Computed values

1. isolated slab with 10 metal-atom layers built from bulk P21/c HfO2 in the (111) orientation, nothing adsorbed on either face: r²SCAN on r²SCAN+rVV10 geometries (remark: not checked against measurements) specific surface energy (mean of both faces) 1.49 J/m^2, energy with respect to the bulk monoclinic (P21/c) phase 225.2 meV per cation, abs. face-to-face vacuum-level offset 0.00 eV
2. a (001) superlattice of perovskite SrTiO3 and BaTiO3, 1 and 3 cation planes in turn, stress-free, space group Cm, pseudocubic axes a ≤ b: DFT (LDA) (remark: the same calculation in PBEsol on the r2SCAN+rVV10 structure missed its lab check) ε∞,aa 6.31, ε^∞_bb 6.31, ε∞ along c 6.35
3. Mo_Ta in a-Ru37Ta37N26, site-averaged: DFT (r2SCAN) (remark: not checked against measurements; a learned potential made the glass; only 2 sites gave a value) substitution energy relative to bulk Mo and bulk Ta 1.26 eV
4. bare Cu(111), reaction Hf(NMe2)4 → Hf(NMe2)3* + NMe2* (Hf(NMe2)4 = tetrakis(dimethylamido)hafnium) at a full inhibitor layer of butyl(dimethylamino)dimethylsilane (bound by SiMe2(nBu)(NMe2) → SiC8H20N* + ½ H2; 1.3 per nm²), 1.48 nm² cell: optB88-vdW//r²SCAN+rVV10 (remark: not checked against measurements; an unconfirmed saddle; the inhibitors move aside, over an unknown barrier) ETS relative to the separated reactants 0.04 eV, energy barrier with respect to the adsorbed state 1.13 eV
5. CdMe2 adsorbed on α-cristobalite SiO2(101) with 4.9 single silanols per nm², molecularly adsorbed at 0.61 per nm²: r²SCAN+rVV10 distortion energy of the surface on adsorption 0.10 eV, deformation energy of the adsorbate 0.06 eV, adsorbate-surface interaction energy relative to the deformed fragments -0.76 eV, nonlocal dispersion component of E_ads -0.23 eV
6. the gas-phase dissociative electron attachment e⁻ + CuI → Cu⁻ + I: B2GP-PLYP-D3(BJ)//ωB97X-D3(BJ) (remark: not checked against measurements; includes a large, rough spin-orbit shift) 0 K thermochemical limit for the reaction 1.69 eV
7. gas-phase reaction AsH2(NiPr2) → AsH2(NHiPr) + propene: r²SCAN-D4//PBE0-D3(BJ) (remark: not checked against measurements) ΔrH(298 K) 60.8 kJ mol⁻¹
8. amorphous In-Ga-Zn oxide (In:Ga:Zn = 2:3:1), O atom (neighbours Ga at 1.84 Å (which has 5 O), Zn at 2.00 Å (5 O), In at 2.20 Å (5 O), In at 2.20 Å (6 O); 2.96 Å from the defect) at an O vacancy (charge +1; the missing O was bonded to 2 In and 2 Ga; nearest metals In at 2.0 Å, In at 2.4 Å, Ga at 2.4 Å, Ga at 2.7 Å and Zn at 3.1 Å): HSE06 on r²SCAN geometries (remark: a learned potential made the glass; it may ionize in a larger cell; this form is never the stable one in HSE06) atomic s spin population ρs in the PAW sphere 0.007 electrons, p-orbital spin population in the atom's PAW sphere 0.035 electrons
9. bare Si0.5Ge0.5(100), with buckled dimers (p(2×2)), etch step Cl2(g) → Cl (on 1 Ge) + Cl (on 1 Si) (Cl2 breaking its Cl-Cl bond), 1.22 nm² supercell: RPBE//r²SCAN+rVV10 (remark: not checked against measurements; one random arrangement of the alloy) ΔE_rxn from isolated reactants to product -3.86 eV
10. Si–Si bond rupture in aqueous medium with HF2⁻ as the etching species (silicon represented by the cluster SiH2(OH)–Si(OH)3), 1 M etchant, 3 more waters treated explicitly, associative channel: PBE0-D3(BJ)/SMD//B3LYP-D4 (remark: this method missed its lab check) Gibbs energy at 25 °C of the third reaction intermediate (bond broken, new group bonded to the center) minus that of the separated reactants 71.7 kJ mol⁻¹, Gibbs energy of the fourth intermediate relative to the separated reactants (with the bond broken and a new group on the center, 25 °C) 69.5 kJ/mol, Gibbs free energy change from the isolated reactants to the fifth transition state, which involves 2 hydrogen transfers, at 25 °C 62.0 kJ mol⁻¹, ΔG of the product complex vs. separated reactants (25 °C) -123.0 kJ mol⁻¹
11. single W atom adsorbed on a free-standing 2H-WSe2 monolayer at +2% biaxial strain: rev-vdW-DF2 stable charge state at midgap Fermi level 0.00 e
12. the gas-phase dissociative electron attachment e⁻ + PMe2(OtBu) → PMe(OtBu) + CH3⁻: B2GP-PLYP-D3(BJ)//ωB97X-D3(BJ) (remark: not checked against measurements) 0 K thermochemical limit for the reaction 2.98 eV